DFT results

* Nb5VW4(101) (space group P4/mmm, #123), 9.4 Å slab: DFT-r2SCAN E_vac − EF 3.8 eV
* S10Ta2W3 (space group Cm, #8), two-dimensional crystal, 1 ML: DFT-r2SCAN E_vac − EF 5.9 eV
* InGaO2 (space group R-3m), (11-20) surface, 4.5 Å film: DFT-r2SCAN (remark: doubtful) E_vac − EF 4.3 eV
* Fe3Ni2 (space group Pmna), (100) surface, 8.0 Å film: DFT-HSE06 E_vac − EF 4.7 eV
* CoFe4NiPt2(110) (space group P4mm, #99), 7.5 Å slab: DFT-PBEsol E_vac − EF 5.0 eV
* Ga4Mn3(10-11) (space group R-3m, #166), 7.1 Å slab: DFT-r2SCAN E_vac − EF 4.2 eV
* Ti4WCo3 (space group P4/mmm), (110) surface, 4.3 Å film: BEEF-vdW E_vac − EF 4.2 eV
* AgRu5Y6, (001)-cut slab, ≈7-Å-thick layer, film plane {110} in the underlying cubic frame, outermost Ru exchanged for Rh: HISS E_vac − EF 3.4 eV